First-principles data

Task: estimate the r²SCAN+D4 result for Bi3Sb (space group R3m, rhombohedral).
Answer: bulk modulus 33 GPa

Task: estimate the r²SCAN+rVV10 result for Na2Te2O7 (space group Imma).
Answer: bulk modulus 116 GPa

Q: What does DFT (r2SCAN) give for Ag2CdIn2S5 (space group I-42d, tetragonal)?
A: The bulk modulus is 59 GPa.

Q: What does DFT (r2SCAN) give for Ti6PtBi (space group Pm-3, cubic)?
A: The bulk modulus is 136 GPa.

Task: estimate the DFT (r2SCAN) result for BaCuTe2 (space group P21/c).
Answer: bulk modulus 29 GPa

Task: estimate the r²SCAN+rVV10 result for Zr3WN6 (space group Cmc2_1, orthorhombic).
Answer: bulk modulus 195 GPa

Task: estimate the DFT (PBEsol) result for D03 Ta3W.
Answer: bulk modulus 235 GPa

Q: What does r²SCAN+rVV10 give for PbS2 (space group I4/mcm, tetragonal)?
A: The bulk modulus is 61 GPa.

Q: What does DFT (r2SCAN) give for ScAu2In (space group Fm-3m, cubic)?
A: The bulk modulus is 117 GPa.

Q: What does DFT (r2SCAN) give for Ru5ZnSi4 (space group R-3m, rhombohedral)?
A: The bulk modulus is 264 GPa.

Q: What does DFT (r2SCAN) give for Zr3Ti2Ga3 (space group P6_3/mcm, hexagonal)?
A: The bulk modulus is 118 GPa.

Q: What does r²SCAN+rVV10 give for BaSe2S (space group P-42_1m, tetragonal)?
A: The bulk modulus is 37 GPa.

Task: estimate the r²SCAN+rVV10 result for NbNi2Se3 (space group P2_1/m, monoclinic).
Answer: bulk modulus 44 GPa

Q: What does DFT (r2SCAN) give for ScTiN2 (space group C2/m)?
A: The bulk modulus is 250 GPa.

Task: estimate the DFT (r2SCAN) result for Co7Al3 (space group C2/m, monoclinic).
Answer: bulk modulus 178 GPa

Task: estimate the DFT (r2SCAN) result for SrLaCu4 (space group Immm, orthorhombic).
Answer: bulk modulus 61 GPa